We ran r2SCAN+D3(BJ) on H₃Te₂ (space group P1) (remark: without LO-TO splitting) and found that its ω_max(Γ) is 2097 cm⁻¹.
We ran rVV10 on C28H32ZnO9 (space group C2) (remark: doubtful: the cell isn't fully relaxed; without LO-TO splitting) and found that its ω_max(Γ) is 3406 cm⁻¹.
We ran PET-OMat-S (machine-learned potential) on the zirconium copper antimonide ZrCu₂Sb (space group P6₃/mmc) (remark: without LO-TO splitting) and found that its ω_max(Γ) is 200 cm⁻¹.
We ran PET-OMat-S (machine-learned potential) on YZn₂Ga₆ intermetallic (space group P6/mmm) (remark: without LO-TO splitting) and found that its ω_max(Γ) is 219 cm⁻¹.
When Nb5MoSn2 (space group P-4m2) is calculated with PET-OMat-S (machine-learned potential) (remark: without LO-TO splitting), the ω_max(Γ) is 204 cm⁻¹.
When the lanthanum tantalum oxide LaTa₃O₉ (space group Pnma) is calculated with PBEsol (remark: without LO-TO splitting), the ω_max(Γ) is 890 cm⁻¹.
When PbHgSeTe (space group P3m1) is calculated with PET-MAD-S 1.6 (machine-learned potential) (remark: without LO-TO splitting), the ω_max(Γ) is 164 cm⁻¹.
When TaCr₈ intermetallic (space group I4/mmm) is calculated with PET-OMat-S (machine-learned potential) (remark: without LO-TO splitting), the ω_max(Γ) is 360 cm⁻¹.
When the calcium aluminum oxide Ca₆Al₂O (space group Fm3̄m) is calculated with HISS (remark: without LO-TO splitting), the ω_max(Γ) is 311 cm⁻¹.
When CsInSe (space group P4/nmm) is calculated with SevenNet-0 (machine-learned potential) (remark: without LO-TO splitting), the ω_max(Γ) is 121 cm⁻¹.
When LiIn3P2Te2 (space group P-4m2) is calculated with SevenNet-l3i5 (machine-learned potential) (remark: without LO-TO splitting), the ω_max(Γ) is 323 cm⁻¹.
We ran PBEsol on CaB2GeO6 (space group R-3) (remark: without LO-TO splitting) and found that its ω_max(Γ) is 1226 cm⁻¹.
We ran PET-OMat-S (machine-learned potential) on Sc6NiZn5 (space group Immm) (remark: without LO-TO splitting) and found that its ω_max(Γ) is 234 cm⁻¹.
We ran PET-OMat-S (machine-learned potential) on Ir₃Se₂Te₄ (space group C2/m) (remark: without LO-TO splitting) and found that its ω_max(Γ) is 219 cm⁻¹.
We ran PBEsol on V₄Ni₃ intermetallic (space group P6/mmm) (remark: without LO-TO splitting) and found that its ω_max(Γ) is 420 cm⁻¹.
We ran N12 on the calcium zirconium oxide CaZrO₃ (space group R3̄c) (remark: without LO-TO splitting) and found that its ω_max(Γ) is 788 cm⁻¹.